With DFT-r2SCAN, we obtain for L12 Pt3Sn (space group Pm-3m) a states at Fermi level with spin-orbit coupling of 0.37 per eV per atom.

With DFT-r2SCAN, we obtain for monoclinic Mg8AgSn2 (space group C2/m) a states at Fermi level with spin-orbit coupling of 0.32 per eV per atom.

With DFT-r2SCAN, we obtain for tetragonal Sr2Ni3IrSn4 (space group P-4m2) a states at Fermi level with spin-orbit coupling of 0.47 per eV per atom.

With DFT-r2SCAN, we obtain for trigonal W3MoFe8 (space group P3m1) a states at Fermi level with spin-orbit coupling of 0.68 per eV per atom.

Calculations on UNi5 (space group F-43m) with DFT-r2SCAN yield a states at Fermi level with spin-orbit coupling of 0.70 per eV per atom.

Calculations on trigonal TiTa4Nb (space group P-3m1) with DFT-r2SCAN yield a states at Fermi level with spin-orbit coupling of 1.38 per eV per atom and a cohesive energy with spin-orbit coupling of 6.81 eV/atom.

With DFT-r2SCAN, we obtain for orthorhombic Ta6NbIr (space group Cmmm) a states at Fermi level with spin-orbit coupling of 0.93 per eV per atom and a cohesive energy with spin-orbit coupling of 7.47 eV/atom.

With DFT-r2SCAN, we obtain for orthorhombic PdPtP (space group Pnma) a states at Fermi level with spin-orbit coupling of 0.33 per eV per atom.

Calculations on orthorhombic Pd3AuB (space group Amm2) with DFT-r2SCAN yield a states at Fermi level with spin-orbit coupling of 0.34 per eV per atom.

Calculations on Mg7Rh2Sn2 (space group Immm) with DFT-r2SCAN yield a states at Fermi level with spin-orbit coupling of 0.32 per eV per atom.

With DFT-r2SCAN, we obtain for orthorhombic Y7SbS5 (space group Cmcm) a states at Fermi level with spin-orbit coupling of 0.57 per eV per atom.

With DFT-r2SCAN, we obtain for orthorhombic Sr3Au4Si4 (space group Immm) a states at Fermi level with spin-orbit coupling of 0.43 per eV per atom.

Calculations on tetragonal La2NiIr3P4 (space group P-4m2) with DFT-r2SCAN yield a states at Fermi level with spin-orbit coupling of 0.54 per eV per atom and a cohesive energy with spin-orbit coupling of 5.59 eV/atom.

Calculations on tetragonal LaIrPdGe2 (space group P4/nmm) with DFT-r2SCAN yield a states at Fermi level with spin-orbit coupling of 0.54 per eV per atom.

Calculations on RhHf2N2 (space group I4/mmm) with DFT-r2SCAN yield a states at Fermi level with spin-orbit coupling of 0.26 per eV per atom and a cohesive energy with spin-orbit coupling of 7.01 eV/atom.

With DFT-r2SCAN, we obtain for Fe2NiPtN (space group P4/mmm) a states at Fermi level with spin-orbit coupling of 0.53 per eV per atom and a cohesive energy with spin-orbit coupling of 4.95 eV/atom.

Calculations on tetragonal CaHf2Pd3 (space group P4/mmm) with DFT-r2SCAN yield a states at Fermi level with spin-orbit coupling of 0.63 per eV per atom.

Calculations on tetragonal MgFePt6 (space group P4/mmm) with DFT-r2SCAN yield a states at Fermi level with spin-orbit coupling of 0.73 per eV per atom and a cohesive energy with spin-orbit coupling of 5.10 eV/atom.

With DFT-r2SCAN, we obtain for tetragonal AcPdSi3 (space group I4mm) a states at Fermi level with spin-orbit coupling of 0.23 per eV per atom.

Calculations on cubic PtZnSn (space group F-43m) with DFT-r2SCAN yield a states at Fermi level with spin-orbit coupling of 0.37 per eV per atom.

Calculations on orthorhombic Th5Os2Au2 (space group Cmce) with DFT-r2SCAN yield a states at Fermi level with spin-orbit coupling of 0.81 per eV per atom.

With DFT-r2SCAN, we obtain for orthorhombic PdSn3 (space group Cmcm) a states at Fermi level with spin-orbit coupling of 0.44 per eV per atom.

With DFT-r2SCAN, we obtain for rhombohedral La3Pt8Ge (space group R3m) a states at Fermi level with spin-orbit coupling of 0.49 per eV per atom.

Calculations on monoclinic Sc8MgIr2 (space group C2/m) with DFT-r2SCAN yield a states at Fermi level with spin-orbit coupling of 0.87 per eV per atom and a cohesive energy with spin-orbit coupling of 4.68 eV/atom.